According to PBEsol on HSE06 geometries, the Hf_Al–Si_Al center in theta-aluminum(III) oxide (charge -1, spin 1/2, on the Al site with 4 O at a mean 1.77 Å and the Al site with 6 O at a mean 1.93 Å, about Cs symmetry) has a net spin magnetization summed over all Al sites of 0.35 electrons, a net spin magnetization summed over all Hf sites of 0.29 electrons, a net spin magnetization summed over all O sites of 0.34 electrons and a net spin magnetization summed over all Si sites of 0.02 electrons.

According to DD-PBE0 on HSE06 geometries, O on N's site next to Sc on Al's site in wurtzite AlN in P63mc (charge 0, spin 1/2, about C1 symmetry) has a net spin magnetization summed over all Al sites of 0.34 electrons, a net spin magnetization summed over all N sites of 0.22 electrons, a net spin magnetization summed over all O sites of 0.07 electrons and a net spin magnetization summed over all Sc sites of 0.37 electrons.